According to PBEsol, CrMo3C2N2 (P-3m1) (remark: doubtful) has a softest optical mode frequency at q = 0 (negative if unstable) of 154.2 cm⁻¹. According to PET-OMat-S (machine-learned potential), AuCuSn2 (P-3m1) has a softest optical mode frequency at q = 0 (negative if unstable) of 71.70 cm⁻¹. According to PET-OMAD-S (machine-learned potential), ordered Mg0.5Zn0.5Se (P63mc) has a softest optical mode frequency at q = 0 (negative if unstable) of 31.75 cm⁻¹. At the MACE-MPA-0 (machine-learned potential) level, ordered Sn0.5Si0.5O2 (C2) shows a softest optical mode frequency at q = 0 (negative if unstable) of 73.96 cm⁻¹. According to PET-OMat-S+D3(BJ) (machine-learned potential), Mg2SnSiN4 (I-4) has a softest optical mode frequency at q = 0 (negative if unstable) of 222.5 cm⁻¹. At the MEAM (force field) level, Co3Pd (Pmmm) shows a softest optical mode frequency at q = 0 (negative if unstable) of 132.2 cm⁻¹. At the MACE-MPA-0+D3(BJ) (machine-learned potential) level, KLaC2O6 (Cm) shows a softest optical mode frequency at q = 0 (negative if unstable) of 75.25 cm⁻¹. According to PBEsol, WGeSi (I4mm) has a softest optical mode frequency at q = 0 (negative if unstable) of 188.2 cm⁻¹. At the PBEsol+D3(BJ) level, CdZnCl4 (C2/m) shows a softest optical mode frequency at q = 0 (negative if unstable) of 60.55 cm⁻¹. According to SevenNet-l3i5 (machine-learned potential), AgCuIn6 (C2/m) has a softest optical mode frequency at q = 0 (negative if unstable) of 18.90 cm⁻¹. According to EAM (force field), CoCuAl2 (Cmmm) has a softest optical mode frequency at q = 0 (negative if unstable) of -145.4 cm⁻¹. At the BLYP level, Li4CdP2 (R-3m) shows a softest optical mode frequency at q = 0 (negative if unstable) of 58.16 cm⁻¹.